Simulation summary

Lu2GeSiO7 (Pm)
functional: SevenNet-0 (machine-learned potential)
volume: 13 Å³/atom